{"compound": "fragmentation of an isolated Ta(NH₂)₄ molecule into Ta(NH₂)₃⁻ and NH₂ upon electron attachment", "method": "CCSD(T)//ωB97X-D3(BJ)", "remark": "not checked against measurements; spin-contaminated", "thermochemical threshold Eth(0 K) [eV]": 3.80}
{"compound": "gas-phase DEA reaction NbFCl + e⁻ → NbF⁻ + Cl", "method": "PBE0-D3(BJ)//ωB97X-D3(BJ)", "remark": "not checked against measurements; a ground state's spin is unsure", "thermochemical threshold Eth(0 K) [eV]": 4.32}
{"compound": "gas-phase dissociative electron attachment e⁻ + GeH2(vinyl) → GeH(vinyl) + H⁻", "method": "CCSD(T)//ωB97X-D3(BJ)", "remark": "not checked against measurements", "thermochemical threshold Eth(0 K) [eV]": 1.61}
{"compound": "gas-phase dissociative electron attachment e⁻ + Rh(EtCp)(C2H4)2 → Rh(EtCp)(C2H4)⁻ + C2H4", "method": "PBE0-D3(BJ)//ωB97X-D3(BJ)", "remark": "not checked against measurements", "thermochemical threshold Eth(0 K) [eV]": 0.75}
{"compound": "gas-phase dissociative electron attachment e⁻ + MgMeCl → MgMe + Cl⁻", "method": "ωB97M-V//ωB97X-D3(BJ)", "remark": "not checked against measurements", "thermochemical threshold Eth(0 K) [eV]": 1.38}
{"compound": "appearance of F⁺ from gaseous FeF₂ under electron impact (co-products: FeF + 2 e⁻)", "method": "B2GP-PLYP-D3(BJ)//ωB97X-D3(BJ)", "remark": "not checked against measurements; a ground state's spin is unsure", "thermochemical threshold Eth(0 K) [eV]": 23.06}
{"compound": "gas-phase dissociative ionization e⁻ + Mn(MeCp)(CO)3 → Mn(CO)3⁺ + MeCp + 2 e⁻", "method": "ωB97M-V//ωB97X-D3(BJ)", "remark": "the double hybrid and the other functionals disagree", "thermochemical threshold Eth(0 K) [eV]": 10.88}
{"compound": "fragmentation of an isolated TaF₅(OH₂) molecule into TaF₅⁻ and H₂O upon electron attachment", "method": "r2SCAN-D4//ωB97X-D3(BJ)", "remark": "not checked against measurements", "thermochemical threshold Eth(0 K) [eV]": -0.14}